Computed values

1. tetragonal MoVO₅ in P4/n, bands: r2scan: r2SCAN energy width of the frontier d-orbital band 0.71 eV, magnitude of the largest tight-binding hopping matrix element of the frontier d bands 0.079 eV, number of dimensions spanned by the strong hopping paths 2, frontier d-level spread 0.00 eV
2. tetragonal ZnCu₂O₃ in I-4m2: PBEsol energy width of the frontier d-orbital band 1.59 eV, magnitude of the largest tight-binding hopping matrix element of the frontier d bands 0.162 eV, number of dimensions spanned by the strong hopping paths 2, frontier d-level spread 0.00 eV
3. belloite (CuOHCl): PBEsol energy width of the frontier d-orbital band 1.36 eV, magnitude of the largest tight-binding hopping matrix element of the frontier d bands 0.196 eV, number of dimensions spanned by the strong hopping paths 2, frontier d-level spread 0.49 eV
4. orthorhombic CuGeO₃ in Pmma: PBEsol energy width of the frontier d-orbital band 1.13 eV, magnitude of the largest tight-binding hopping matrix element of the frontier d bands 0.196 eV, number of dimensions spanned by the strong hopping paths 1, frontier d-level spread 0.00 eV
5. orthorhombic CuK₂F₄ in Cmce: PBEsol energy width of the frontier d-orbital band 0.54 eV, magnitude of the largest tight-binding hopping matrix element of the frontier d bands 0.075 eV, number of dimensions spanned by the strong hopping paths 1, frontier d-level spread 0.00 eV